Computed values

Within PBEsol on HSE06 geometries, a defect pair of scandium substituting for zirconium and gallium substituting for zirconium in m-zirconium dioxide (charge -1, spin 1/2, about C1 symmetry, nucleus: Zr with 7 O at 2.05 to 2.29 Å, 4.75 Å from the atom with the most spin) (remark: this charge is never the stable one; the isotropic part is numerically unsure by about 3 MHz; the isotropic part lacks core polarization) is found to have an isotropic component of the ⁹¹Zr hyperfine tensor of 0.71 MHz.
Within PBEsol on HSE06 geometries, F on O's site next to W on Hf's site in HfZrO4 (Pc) (polar orthorhombic phase, Hf and Zr in alternate (001) planes, charge -1, spin 1, on the O site with 2 Hf and 1 Zr at a mean 2.11 Å, about C1 symmetry, nucleus: Zr with 7 O at 2.07 to 2.34 Å and 1 W at 2.81 Å, 2.81 Å from the atom with the most spin) (remark: hardly checked against measurements for such a metal; the isotropic part is numerically unsure by about 3 MHz; the isotropic part lacks core polarization) is found to have an isotropic component of the ⁹¹Zr hyperfine tensor of 1.99 MHz.